Cu4ZnCoPb2Se8 (Amm2) | optB88-vdW | DOS near E_F (about ±0.4 eV): 0.480 states/eV per atom | spin polarisation of the electronic states near the Fermi level: 1.93 % | largest local spin magnetic moment μ_spin: 1.162 μ_B
Ba2Zn (I4/mmm), silver-on-zinc substitution (Ag(Zn)), substitution level 1/9 | DFT-HSE06 | DOS near E_F (about ±0.4 eV): 0.856 states/eV per atom
TiNi2Al3 (P4/mmm), tantalum-on-titanium substitution (Ta(Ti)), substitution level 1/4 | DFT-PBEsol | DOS near E_F (about ±0.4 eV): 0.514 states/eV per atom
Sr2Pt6BP (R-3m) | DFT-HSE06 | DOS near E_F (about ±0.4 eV): 0.280 states/eV per atom
HfTiNi2Ge4 (P4mm) | optB88-vdW | DOS near E_F (about ±0.4 eV): 0.670 states/eV per atom
Sc4RhZnGa2 (R-3m), neutral antisite gallium on the rhodium sublattice (Ga(Rh)), periodic cell with 32 atoms | AM05 | DOS near E_F (about ±0.4 eV): 0.570 states/eV per atom
PdPt23Te12 (Cm) | r²SCAN-L | DOS near E_F (about ±0.4 eV): 0.451 states/eV per atom
Mn3Co (P4/mmm), nickel-on-cobalt substitution (Ni(Co)), substitution level 1/8 | DFT-PBEsol (remark: doubtful) | DOS near E_F (about ±0.4 eV): 1.081 states/eV per atom | spin polarisation of the electronic states near the Fermi level: 46.26 % | cell spin magnetic moment: 46.29 μ_B | largest local spin magnetic moment μ_spin: 2.473 μ_B
SrPt3Ga2 (P6/mmm), neutral hydrogen interstitial (H(i)), periodic cell with 36 atoms | r²SCAN+SOC | DOS near E_F (about ±0.4 eV): 0.281 states/eV per atom
Ba3NbFe2O9 (P-3m1), neutral Fe vacancy, 30-atom cell | DFT-HSE06 (remark: doubtful: the average over energy may be far from the value at the Fermi level itself, and can even change the other way) | DOS near E_F (about ±0.4 eV): 0.093 states/eV per atom | spin polarisation of the electronic states near the Fermi level: 64.77 %
titanium monosulfide (P-6m2) | HSE12 | DOS near E_F (about ±0.4 eV): 0.105 states/eV per atom
LaCo5P3 (Cmcm), Cl substituting for P (6-fold site), 1 in 12 | optPBE-vdW | DOS near E_F (about ±0.4 eV): 0.804 states/eV per atom